Calculated properties

| Crystal | System | Functional | Remark | Result |
|---|---|---|---|---|
| monoclinic Ga₂O₃ | beryllium-for-gallium substitution complexed with a gallium vacancy defect, charge -1, spin 1/2, on the Ga site with 4 O at a mean 1.84 Å and the Ga site with 6 O at a mean 2.00 Å, about C1 symmetry, nucleus: Be with 3 O at 1.54 to 1.61 Å, part of the defect, 4.51 Å from the atom with the most spin | HSE06 | this charge is never the stable one; the ground state is unsure | isotropic ⁹Be hyperfine coupling a 0.02 MHz; axial ⁹Be hyperfine coupling b (A∥ = a + 2b) -0.19 MHz; quadrupole coupling eQVzz/h of ⁹Be 2.04 MHz; field-gradient asymmetry η 0.32; net spin on the atom (in its Voronoi cell) 0.000 electrons |
| intermediate in the gas-phase oxidative addition of SiH₂Cl₂ to RuCl₂(CO)₂ to give RuH(SiHCl₂)Cl₂(CO)₂ | singlet, with both the old and the new bonds | ωB97X-D3(BJ) | - | entropy at 298 K and 1 bar relative to the separated reactants -178.0 J/(mol K); Ru-Cl distance (additional bond between the two reactants) 2.55 Å; Ru-Cl Mayer bond order (additional bond between the two reactants) 0.34; Cl-Si distance (additional bond between the two reactants) 2.87 Å; Cl-Si Mayer bond order (additional bond between the two reactants) 0.19; total Hirshfeld charge on the first reactant's atoms -0.15 e |
| α-cristobalite SiO₂(101) surface with 4.9 single silanol groups per nm² | band of the torsion of OH bonded to Hf (mixed with the motion of the slab's own bonds; one mode per cell) at the reacting site after the step O-Hf(C5H5)2Cl* + H2O → O-Hf(C5H5)2(OH)* + HCl (earlier: HfCp2Cl2 binds at O-H and loses Cl as HCl), 1.6 nm² cell | r2SCAN+rVV10 | the product may have lower forms; less sure, as it couples to atoms that were held | share of the named motion in the band 55 % |
| a-In-Ga-O (cation ratio In:Ga = 1:5) | Ga atom (neighbours O at 1.84, 1.85, 1.87 and 1.87 Å; nearest metal Ga at 3.04 Å; 4.63 Å from the defect) at an O vacancy (charge +1; the missing O was bonded to 1 In and 2 Ga; nearest metals In at 2.1 Å, Ga at 2.2 Å, Ga at 2.4 Å, Ga at 2.8 Å and Ga at 2.8 Å) | LAK on r2SCAN geometries | not checked against measurements; a learned potential made the glass; the isotropic part lacks core polarization; this form is never the stable one in HSE06 | isotropic ⁶⁹Ga hyperfine coupling 96.0 MHz; principal ⁶⁹Ga hyperfine value (smallest in size) 92.0 MHz; principal ⁶⁹Ga hyperfine value (middle in size) 93.0 MHz; principal ⁶⁹Ga hyperfine value (largest in size) 104 MHz |